{"compound": "KHf₂PbO₆", "space_group": "C2/c", "method": "MACE-MPA-0 (machine-learned potential)", "lowest zone-center optical phonon frequency (negative if imaginary) [cm^-1]": -166.0}
{"compound": "TiSnTaS6", "space_group": "R3", "method": "rVV10", "lowest zone-center optical phonon frequency (negative if imaginary) [cm^-1]": 53.40}
{"compound": "CdBeSeTe", "space_group": "R3m", "method": "PBEsol", "lowest zone-center optical phonon frequency (negative if imaginary) [cm^-1]": 46.11}
{"compound": "C₁₂H₃₂N₂Se₉", "space_group": "C2", "method": "r²SCAN+D3(BJ)", "lowest zone-center optical phonon frequency (negative if imaginary) [cm^-1]": 20.17, "⟨ε∞⟩": 3.275, "long-wavelength refractive index n∞ averaged over polarisation directions": 1.810}
{"compound": "Fe₆Co", "space_group": "R3̄m", "method": "MEAM (force field)", "lowest zone-center optical phonon frequency (negative if imaginary) [cm^-1]": 138.0}
{"compound": "Ni4SnSb", "space_group": "P4mm", "method": "SevenNet-l3i5 (machine-learned potential)", "lowest zone-center optical phonon frequency (negative if imaginary) [cm^-1]": 80.30}
{"compound": "MgSc₂CSn", "space_group": "P4/mmm", "method": "PBEsol", "lowest zone-center optical phonon frequency (negative if imaginary) [cm^-1]": 142.0}
{"compound": "Li2Ga2SiS6", "space_group": "Cc", "method": "r²SCAN+D3(BJ)-ATM", "lowest zone-center optical phonon frequency (negative if imaginary) [cm^-1]": 57.19, "⟨ε∞⟩": 4.683, "long-wavelength refractive index n∞ averaged over polarisation directions": 2.164}
{"compound": "ordered In₀.₂Ga₀.₈P", "space_group": "Cm", "method": "MACE-MPA-0 (machine-learned potential)", "lowest zone-center optical phonon frequency (negative if imaginary) [cm^-1]": 69.27}
{"compound": "Ta₃Co₂Cu", "space_group": "P4/mmm", "method": "MACE-MPA-0 (machine-learned potential)", "lowest zone-center optical phonon frequency (negative if imaginary) [cm^-1]": 62.48}
{"compound": "gadolinium dicarbide (GdC₂)", "space_group": "C2/m", "method": "r2SCAN", "lowest zone-center optical phonon frequency (negative if imaginary) [cm^-1]": 104.8}
{"compound": "PtS", "space_group": "P42/mmc", "system": "-1.5% biaxial strain in the (001) plane", "method": "PET-OMAD-S (machine-learned potential)", "lowest zone-center optical phonon frequency (negative if imaginary) [cm^-1]": 104.3}
{"compound": "SnSi4C5", "space_group": "R3m", "method": "PBEsol", "lowest zone-center optical phonon frequency (negative if imaginary) [cm^-1]": 100.7}
{"compound": "Ti₆CoPd", "space_group": "Pm3̄", "method": "LDA", "lowest zone-center optical phonon frequency (negative if imaginary) [cm^-1]": 117.9}
{"compound": "Hf₂Nb₂Si₃", "space_group": "C2/m", "method": "PET-MAD-S 1.6 (machine-learned potential)", "lowest zone-center optical phonon frequency (negative if imaginary) [cm^-1]": 103.4}
{"compound": "Cd₃Hg₄SSe₆", "space_group": "Cm", "method": "PET-MAD-S 1.6 (machine-learned potential)", "lowest zone-center optical phonon frequency (negative if imaginary) [cm^-1]": 18.66}
{"compound": "ordered Mg₀.₅Cd₀.₅S", "space_group": "P3m1", "system": "with the lattice vectors of MgZnS₂", "method": "PET-MAD-S 1.6 (machine-learned potential)", "lowest zone-center optical phonon frequency (negative if imaginary) [cm^-1]": 36.57}
{"compound": "SbGaNAs", "space_group": "Pmm2", "method": "MACE-MPA-0 (machine-learned potential)", "remark": "doubtful: it relaxed to a cell whose proportions differ from the given one's by over 8%", "lowest zone-center optical phonon frequency (negative if imaginary) [cm^-1]": -31.28}
{"compound": "CaLiSeF", "space_group": "P4/nmm", "method": "PET-MAD-S 1.6 (machine-learned potential)", "lowest zone-center optical phonon frequency (negative if imaginary) [cm^-1]": 87.16}
{"compound": "Ba₂WAgO₆", "space_group": "C2/m", "method": "PET-OMat-S (machine-learned potential)", "lowest zone-center optical phonon frequency (negative if imaginary) [cm^-1]": 57.10}
{"compound": "ScTaRuIn", "space_group": "P4mm", "method": "PBEsol", "lowest zone-center optical phonon frequency (negative if imaginary) [cm^-1]": 89.00}
{"compound": "gamma-TiAl", "space_group": "P4/mmm", "system": "+0.75% uniaxial strain along [110]", "method": "EAM (force field)", "lowest zone-center optical phonon frequency (negative if imaginary) [cm^-1]": 155.8}
{"compound": "CsNbCl₃", "space_group": "P6₃/mmc", "method": "MACE-MPA-0 (machine-learned potential)", "remark": "doubtful: it relaxed to a cell whose proportions differ from the given one's by over 8%", "lowest zone-center optical phonon frequency (negative if imaginary) [cm^-1]": -150.0}
{"compound": "Sr₄Si₃O₁₀", "space_group": "I4/mmm", "method": "rigid-ion Morse (force field)", "lowest zone-center optical phonon frequency (negative if imaginary) [cm^-1]": 84.95}
{"compound": "SnSi7", "space_group": "P-4m2", "system": "on the lattice of GeSi7", "method": "GFN1-xTB (tight binding)", "lowest zone-center optical phonon frequency (negative if imaginary) [cm^-1]": 47.30}
{"compound": "Sc₄Bi₃S", "space_group": "Cmmm", "method": "SevenNet-l3i5 (machine-learned potential)", "lowest zone-center optical phonon frequency (negative if imaginary) [cm^-1]": 36.93}
{"compound": "ferric selenide (Fe₂Se₃)", "space_group": "R3̄", "method": "MACE-MPA-0 (machine-learned potential)", "lowest zone-center optical phonon frequency (negative if imaginary) [cm^-1]": 76.02}
{"compound": "PdAgCu₃", "space_group": "C2/c", "method": "PBEsol", "lowest zone-center optical phonon frequency (negative if imaginary) [cm^-1]": 39.64}
{"compound": "ordered Hg₀.₅Cd₀.₅S₀.₂₅Te₀.₇₅", "space_group": "Pmmm", "method": "MACE-MPA-0 (machine-learned potential)", "lowest zone-center optical phonon frequency (negative if imaginary) [cm^-1]": -44.28}
{"compound": "ordered Cd₀.₆Zn₀.₄Se₀.₈Te₀.₂", "space_group": "R3m", "method": "PET-OMAD-S+D3(BJ) (machine-learned potential)", "lowest zone-center optical phonon frequency (negative if imaginary) [cm^-1]": 22.53}
{"compound": "Mn₂CoPtNi₂", "space_group": "P4mm", "method": "PET-OMat-S (machine-learned potential)", "lowest zone-center optical phonon frequency (negative if imaginary) [cm^-1]": 99.03}
{"compound": "Pd₄Ag₅", "space_group": "Immm", "method": "r2SCAN", "lowest zone-center optical phonon frequency (negative if imaginary) [cm^-1]": 64.78}